First-principles data

With B3LYP-D4/C-PCM, we obtain for the second transition state in the aqueous cleavage of the Ti-O bond of Ti(OSiH3)2(OH)-OSiH3 (a cluster model of a silicate of Ti) by H2O2 (keeping its O-O bond) (3 further explicit waters, etchant at 1 mol/L, a path on which the metal first binds the new group; at this point: 3 H transfers) a Ti–O distance to the leaving group of 1.862 Å and an absolute value of the imaginary frequency of 554 cm-1.
Calculations on Ge on Si's site next to Ge on Si's site in beta-Si3N4 [P63/m] (charge -2, atom: Ge with 4 N at 1.78 to 1.88 Å, part of the defect) with HSE06 ΔSCF on r2SCAN geometries (remark: such values missed their lab check) yield a ΔE_B(Ge 2p) relative to Ge_Si (q = 0) of -1.18 eV.
Calculations on wurtzite AlN with Mg on 12.5% of the cation sites and Zr on 12.5% of the cation sites, with the dopants confined to every second basal plane (stress-free, Al36Mg6Zr6N48 cell, lowest unconstrained path found for polarization reversal in 48 formula units) with r2SCAN+rVV10 yield a volume per cation at the transition state of 22.70 Å³, a c/a ratio at the transition state of 1.575 and a calculated band gap E_g (at the transition state) of 2.5 eV.
With r2SCAN with HSE06 band edges, we obtain for a Ru dopant on a Sc site in cubic Sc₂O₃ (at the 8a Wyckoff position with 6 O nearest neighbours, average distance 2.12 Å) (remark: such peaks were too low in GaN) a photoluminescence peak energy for radiative recombination of a valence-band hole with the defect in charge state 0 of 2.09 eV.
Calculations on an Au dopant on a Sn site in cassiterite (SnO₂) (charge state 0, total spin 1/2, point group close to C2h) with PBEsol on HSE06 geometries yield a combined contribution of all gold atoms to the net spin magnetisation of 0.39 electrons, a combined contribution of all oxygen atoms to the net spin magnetisation of 0.59 electrons and a combined contribution of all tin atoms to the net spin magnetisation of 0.02 electrons.
With RPBE on r2SCAN geometries, we obtain for Ge in an interstitial position in Nb₄N₃ [I4/mmm] (remark: not checked against measurements) a heat of solution of Ge from bulk germanium of 3.61 eV.
Calculations on Sn-doped InAlP₂ (P-4m2, 6.25% of Al sites substituted, 6.8×10²⁰ cm⁻³) (non-SOC calculation, ordered alloy host at its undoped r2SCAN lattice constants, periodic neutral impurity array) with TASK on r2SCAN geometries (remark: not checked against measurements) yield a conduction band velocity normalized to the undoped band's at the level one electron per dopant would reach (corrected for the dopant array's band folding) of 1.04, an unfolded conduction-band spectral weight at the Fermi level expected for one electron per dopant of 96 %, a projection of the conduction band onto Sn atoms at the Fermi energy for one electron per dopant atom of 5.4 % and a pre-doping CB weight on the replaced atom at E_F for 1 e⁻ per dopant of 1.0 %.
Calculations on the etch step (*O)2(*SiCl)SiCl + Cl(g) → (*O)2SiCl2 + *SiCl• (Cl• breaking the Si-Si dimer bond; O inserted in two of its back bonds) on (2×1) Si(100) with Cl on every dimer atom, one each (surface area of 1.18 nm² per cell) with HSE06-D3(BJ)//r2SCAN+rVV10 with a ωB97M-V cluster correction (remark: not checked against measurements; its electronic state is in doubt; without the halogen atom's spin-orbit coupling) yield a reaction energy ΔE_r from the isolated reactants to the product of -2.05 eV.
With r2SCAN+rVV10 with HSE06 band edges, we obtain for a Nb dopant on a Bi site in rhombohedral Bi₂Se₃ [R3̄m] (remark: a further charge may be stable; this method missed its lab check) a highest stable charge state of 2 e and a lower end of the stable charge-state range of 0.00 e.
Calculations on a C–N defect pair (C_O–N_O) in monoclinic ZrO₂ [P2₁/c] (charge 0, spin 1/2, on the O site with 4 Zr at a mean 2.21 Å and the O site with 3 Zr at a mean 2.09 Å, about C1 symmetry, nucleus: Zr with 6 O at 2.08 to 2.21 Å and 1 C at 2.46 Å, 3.04 Å from the atom with the most spin) with HSE06 (remark: this charge is never the stable one) yield a f-orbital spin population in the atom's PAW sphere of 0.001 electrons.
Calculations on the aqueous cleavage of the Si-O bond of Si(C6H5)(OH)2-OSiH3 (a cluster model of a low-k film or a silane's monolayer) by water (3 further explicit waters, in pure water, associative path) with ωB97M-V/SMD//B3LYP-D4 (remark: this method missed its lab check) yield an electronic energy ΔE of the product complex referenced to the free reactants of -32.0 kJ mol⁻¹.
With LAK on r2SCAN geometries, we obtain for an In atom (neighbours O at 2.06, 2.08, 2.11 and 2.26 Å; nearest metal In at 2.97 Å; 1.98 Å from the defect) at an O vacancy holding one H (charge 0; as H on metal; the missing O was bonded to 2 In and 2 Zn; nearest metals Zn at 1.9 Å, In at 2.0 Å, In at 2.0 Å, Zn at 2.3 Å and Zn at 3.1 Å) in amorphous 5:1:6 indium-gallium-zinc oxide (remark: not checked against measurements; a learned potential made the glass; it may ionize in a larger cell; the isotropic part lacks core polarization; this form is never the stable one in HSE06) an isotropic hyperfine constant A_iso of ¹¹⁵In of 240 MHz, a ¹¹⁵In hyperfine coupling tensor principal component (smallest in magnitude) of 223 MHz, a ¹¹⁵In hyperfine interaction along the principal axis of second-strongest coupling of 225 MHz and a ¹¹⁵In hyperfine coupling tensor principal component (largest in magnitude) of 272 MHz.